Computed values

formula  case  method  remark  result
amorphous Si₃N₄ with 4.3×10¹⁴ cm⁻² NH₂ and 4.3×10¹⁴ cm⁻² NH  reaction N-H* + Ru(tmm)(CO)3 → N-Ru(CO)3(tmm·H)* (Ru(tmm)(CO)3 = tricarbonyl(trimethylenemethane)ruthenium) at a full inhibitor layer of HCOOH (bound by HCOOH + NH2* → CHO2* + NH3; 4.3 per nm²), less one molecule per cell,, at a gas pressure of 10 Pa, in a 1.16 nm² simulation cell  transition-state theory on ωB97M-V//r2SCAN+rVV10  not checked against measurements; from a constrained structure, not a true saddle; its edge-sharing tetrahedra may be unusually reactive; one patch of a glass that a learned potential made; the product can fall back, so it assumes a further step that takes 1 s; the slab has a lower form; the true top may be higher; with estimated vibrations  base-10 logarithm of the per-site net rate in s⁻¹ at 150 °C, assuming no competing reactions -11.9; base-10 logarithm of the per-site net rate in s⁻¹ at 250 °C, assuming no competing reactions -12.1; base-10 logarithm of the per-site net rate in s⁻¹ at 350 °C, assuming no competing reactions -12.4
amorphous SiO2 with 4.1 OH per nm²  reaction OH* + HCOOH → O2CH* + H2O, 1.45 nm² cell, gas at 10 Pa  transition-state theory on HSE06-D3(BJ)//r2SCAN+rVV10  r2SCAN+rVV10 missed its lab check on sticking probabilities; a higher saddle may lie on the way; an unconfirmed saddle; one patch of a glass that a learned potential made; other bonds change too; the slab has a lower form; with estimated vibrations  base-10 logarithm of the per-site net rate in s⁻¹ at 150 °C, assuming no competing reactions -2.6; base-10 logarithm of the per-site net rate in s⁻¹ at 250 °C, assuming no competing reactions -2.3; base-10 logarithm of the per-site net rate in s⁻¹ at 350 °C, assuming no competing reactions -2.1; base-10 logarithm of the per-site net rate in s⁻¹ at 450 °C, assuming no competing reactions -1.9
bare TiN(100)  reaction Ru(chd)(CO)3 → C9H7O3Ru* + H* (by C-H scission, on the surface's metal atoms; Ru(chd)(CO)3 = tricarbonyl(1,3-cyclohexadiene)ruthenium) at a full inhibitor layer of butanethiol (bound by BuSH → C4H9S* + ½ H2; 5.6 per nm²), 1.78 nm² cell, gas at 10 Pa  transition-state theory on r2SCAN+rVV10  not checked against measurements; from a constrained structure, not a true saddle; its electronic state is in doubt; the final products' energy is unknown; the inhibitors move aside, over an unknown barrier; the reference layer relaxed to a lower form; with estimated vibrations  base-10 logarithm of the per-site net rate in s⁻¹ at 150 °C, assuming no competing reactions -61.3; base-10 logarithm of the per-site net rate in s⁻¹ at 250 °C, assuming no competing reactions -50.0; base-10 logarithm of the per-site net rate in s⁻¹ at 350 °C, assuming no competing reactions -42.2
pristine Ru(0001)  reaction Ru(EtCp)2 → C14H17Ru* + H* (by C-H scission; Ru(EtCp)2 = bis(ethylcyclopentadienyl)ruthenium) at a full inhibitor layer of HCOOH (bound by HCOOH → CHO2* + ½ H2; 7.6 per nm²), at a gas pressure of 10 Pa, in a 1.57 nm² simulation cell  transition-state theory on r2SCAN+rVV10  not checked against measurements; from a constrained structure, not a true saddle; the final products' energy is unknown; with estimated vibrations  base-10 logarithm of the per-site net rate in s⁻¹ at 150 °C, assuming no competing reactions -27.7; base-10 logarithm of the per-site net rate in s⁻¹ at 250 °C, assuming no competing reactions -22.7; base-10 logarithm of the per-site net rate in s⁻¹ at 350 °C, assuming no competing reactions -19.3
pristine Mo(110)  reaction Mo-[C5H13O2Si]* + MoO2Cl2 → Mo-MoOCl2(O[C5H13O2Si])* at a full inhibitor layer of trimethoxy(propyl)silane (bound by Si(nPr)(OMe)3 → SiC5H13O2* + CH2O* + ½ H2; 2.0 per nm²), at a gas pressure of 10 Pa, in a 1.54 nm² simulation cell  transition-state theory on rev-vdW-DF2//r2SCAN+rVV10  not checked against measurements; from a constrained structure, not a true saddle; the adsorbed precursor is ionized, so this holds only at about one per cell; the product can fall back, so it assumes a further step that takes 1 s; the top may be a constrained point on the way into the layer; with estimated vibrations  base-10 logarithm of the per-site net rate in s⁻¹ at 250 °C, assuming no competing reactions 1.9; base-10 logarithm of the per-site net rate in s⁻¹ at 400 °C, assuming no competing reactions -1.6; base-10 logarithm of the per-site net rate in s⁻¹ at 550 °C, assuming no competing reactions -3.9
a-Al₂O₃ (F coverage: 7.2 nm⁻²)  reaction aniline → NHPh* + H* (by N-H scission), at a gas pressure of 10 Pa, in a 1.11 nm² simulation cell  transition-state theory on optB88-vdW//r2SCAN+rVV10  r2SCAN+rVV10 missed its lab check on sticking probabilities; includes a rearrangement of the surface; one patch of a glass that a learned potential made; the product can fall back, so it assumes a further step that takes 1 s; the slab has a lower form; with estimated vibrations  base-10 logarithm of the per-site net rate in s⁻¹ at 150 °C, assuming no competing reactions -17.6; base-10 logarithm of the per-site net rate in s⁻¹ at 250 °C, assuming no competing reactions -14.2; base-10 logarithm of the per-site net rate in s⁻¹ at 350 °C, assuming no competing reactions -12.0; base-10 logarithm of the per-site net rate in s⁻¹ at 450 °C, assuming no competing reactions -10.8
bare W(110)  reaction HfCp(NMe2)3 → C11H22HfN3* + H* (by C-H scission; HfCp(NMe2)3 = (cyclopentadienyl)tris(dimethylamido)hafnium) at a full inhibitor layer of 1-hexyne (bound by BuCCH → C6H9* + ½ H2; 5.4 per nm²), less one molecule per cell,, 1.48 nm² cell, gas at 10 Pa  transition-state theory on optB88-vdW//r2SCAN+rVV10  not checked against measurements; a product has no bond to the surface, and might desorb; an unconfirmed saddle; with estimated vibrations  base-10 logarithm of the per-site net rate in s⁻¹ at 150 °C, assuming no competing reactions -27.6; base-10 logarithm of the per-site net rate in s⁻¹ at 250 °C, assuming no competing reactions -23.7; base-10 logarithm of the per-site net rate in s⁻¹ at 350 °C, assuming no competing reactions -21.0
Cu(100), with half a layer of Cl in fourfold hollows (c(2×2))  reaction Cl* + BuSH → SBu* + HCl (BuSH = butanethiol), 1.01 nm² cell, gas at 10 Pa  transition-state theory on optB88-vdW//r2SCAN+rVV10  r2SCAN+rVV10 missed its lab check on sticking probabilities  base-10 logarithm of the per-site net rate in s⁻¹ at 150 °C, assuming no competing reactions -9.3; base-10 logarithm of the per-site net rate in s⁻¹ at 250 °C, assuming no competing reactions -7.8; base-10 logarithm of the per-site net rate in s⁻¹ at 350 °C, assuming no competing reactions -6.7; base-10 logarithm of the per-site net rate in s⁻¹ at 450 °C, assuming no competing reactions -5.9
m-ZrO₂(1̄11) hydroxylated with 4.5 bridging OH nm⁻²  reaction Ru(tmm)(CO)3 → Ru(tmm)(CO)2* + CO (Ru(tmm)(CO)3 = tricarbonyl(trimethylenemethane)ruthenium) at a full inhibitor layer of bis(dimethylamino)dimethylsilane (bound by SiMe2(NMe2)2 + H* → SiC4H12N* + C2H7N; 2.3 per nm²), at a gas pressure of 10 Pa, in a 1.33 nm² simulation cell  transition-state theory on rev-vdW-DF2//r2SCAN+rVV10  not checked against measurements; from a constrained structure, not a true saddle; the final products' energy is unknown; the reference layer relaxed to a lower form; with estimated vibrations  base-10 logarithm of the per-site net rate in s⁻¹ at 150 °C, assuming no competing reactions -68.6; base-10 logarithm of the per-site net rate in s⁻¹ at 250 °C, assuming no competing reactions -55.6; base-10 logarithm of the per-site net rate in s⁻¹ at 350 °C, assuming no competing reactions -46.8
amorphous TiO2 with 4.1 OH per nm²  reaction [C5H7O2]* + MoO2Cl2 → Cl* + [C5H7O2]MoO2Cl* at a full inhibitor layer of acetylacetone (enol) (bound by Hacac + OH* → C5H7O2* + H2O; 2.0 per nm²), less one molecule per cell,, 1.46 nm² cell, gas at 10 Pa  transition-state theory on r2SCAN+rVV10  not checked against measurements; one patch of a glass that a learned potential made; the product can fall back, so it assumes a further step that takes 1 s; with estimated vibrations  base-10 logarithm of the per-site net rate in s⁻¹ at 250 °C, assuming no competing reactions -4.7; base-10 logarithm of the per-site net rate in s⁻¹ at 400 °C, assuming no competing reactions -6.6; base-10 logarithm of the per-site net rate in s⁻¹ at 550 °C, assuming no competing reactions -7.8
bare Co(0001)  reaction Ru(EtCp)2 → C14H17Ru* + H* (by C-H scission; Ru(EtCp)2 = bis(ethylcyclopentadienyl)ruthenium) at a full inhibitor layer of 3-hexyne (bound by hexyne → C6H9* + ½ H2; 3.4 per nm²), 1.47 nm² cell, gas at 10 Pa  transition-state theory on rev-vdW-DF2//r2SCAN+rVV10  not checked against measurements; a higher saddle may lie on the way; an unconfirmed saddle; assumes that the H is carried off; with estimated vibrations  base-10 logarithm of the per-site net rate in s⁻¹ at 150 °C, assuming no competing reactions -17.9; base-10 logarithm of the per-site net rate in s⁻¹ at 250 °C, assuming no competing reactions -14.7; base-10 logarithm of the per-site net rate in s⁻¹ at 350 °C, assuming no competing reactions -12.6
amorphous HfO2 with 6.7 OH per nm²  reaction O-H* + Zr(NMe2)4 → O-Zr(NMe2)3* + HNMe2 (Zr(NMe2)4 = tetrakis(dimethylamido)zirconium), 1.19 nm² cell, gas at 10 Pa  transition-state theory on rev-vdW-DF2//r2SCAN+rVV10  this method missed its lab check on sticking probabilities; an upper limit; no saddle was found; one patch of a glass that a learned potential made; with estimated vibrations  base-10 logarithm of the per-site net rate in s⁻¹ at 150 °C, assuming no competing reactions 4.2; base-10 logarithm of the per-site net rate in s⁻¹ at 250 °C, assuming no competing reactions 4.1; base-10 logarithm of the per-site net rate in s⁻¹ at 350 °C, assuming no competing reactions 4.1; base-10 logarithm of the per-site net rate in s⁻¹ at 450 °C, assuming no competing reactions 3.8